Computed values

1. intermetallic YNi4Al [Cmmm, no. 65]: r2SCAN meta-GGA Drude plasma energy 4.0 eV, rms Fermi velocity √⟨v_F²⟩ 0.41 ×10⁶ m/s, D(EF) including both spins 0.49 per eV per atom, total e–ph coupling constant 0.18, transport EPC parameter 0.19, phonon energy ħω where cumulative λtr(ω) reaches λtr/2 18 meV
2. TbRhO3 [Pnma]: r2SCAN meta-GGA ν of the strongest IR band 580 1/cm, infrared intensity IIR of the strongest IR-active phonon 616 km/mol, infrared intensity sum 3097 km/mol, highest polar LO phonon frequency 648 1/cm
3. epsilon-Ag2V4O11 [C2/m]: r2SCAN meta-GGA high-frequency dielectric constant 6.47, ionic part of the relative permittivity 27.3, index of refraction 2.54, birefringence magnitude 0.252, reflectivity below the band gap 0.190, electronic polarisability 31.4 Å³ per formula unit
4. Cs2CuMnCl6 [P4/nmm], at 300 K: r2SCAN+U+rVV10 median mean free path of heat carriers 7.8 nm, median vg of heat-carrying phonons 1.9 km s⁻¹, median heat-carrier lifetime 4.0 ps
5. Cs2LiNd(BO3)2 [Pbcm, no. 57]: r2SCAN meta-GGA Frohlich constant for electrons 5.64, Fröhlich coupling constant α for holes 10.6, mean longitudinal optical phonon energy 40 meV
6. zinc molybdenum nitride ZnMoN2 [P6_3/mmc, no. 194], hole carriers: r2SCAN + spin-orbit coupling (remark: The undoped crystal's own electrons and holes change the coefficient by 10 μV/K or more up to 10¹⁹ per cm³ at 600 K and up to 10¹⁹ at 900 K, and the second set's often at heavier doping and lower temperature too. Those values, of which some even have their sign reversed, hang on the gap, and on giving electrons and holes the same relaxation time. r2SCAN usually makes a gap too narrow. HSE06 gives these bands a gap of 0.98 eV) Seebeck coefficient (1e+18 cm⁻³ doping, 300 K) 459 uV/K, Seebeck coefficient (1e+19 cm⁻³ doping, 300 K) 264 uV/K, Seebeck coefficient (1e+20 cm⁻³ doping, 300 K) 99 uV/K, Seebeck coefficient (1e+21 cm⁻³ doping, 300 K) 22 uV/K
7. CaAlSiH [P3m1]: r2SCAN meta-GGA position of the strongest Raman peak 171 1/cm, percentage of the total Raman spectral area in the strongest line 41, scattering efficiency of the strongest Raman line 2900 ×10⁻⁹ per cm per sr, Raman efficiency summed over all modes 7100 ×10⁻⁹ per cm per sr, average electronic dielectric constant 12.11
8. titanium nickel bismuth antimonide Ti3Ni4Bi2Sb2 [I-42m, no. 121], electron transport: r2SCAN + spin-orbit coupling (remark: The undoped crystal's own electrons and holes change the coefficient by 10 μV/K or more up to 10¹⁹ per cm³ at 600 K and up to 10²⁰ at 900 K, and the second set's often at heavier doping and lower temperature too. Those values hang on the gap, and on giving electrons and holes the same relaxation time. HSE06 gives these bands a gap of 0.63 eV) Seebeck coefficient (1e+18 cm⁻³ doping, 300 K) -597 uV/K, Seebeck coefficient (1e+19 cm⁻³ doping, 300 K) -400 uV/K, Seebeck coefficient (1e+20 cm⁻³ doping, 300 K) -214 uV/K, Seebeck coefficient (1e+21 cm⁻³ doping, 300 K) -80 uV/K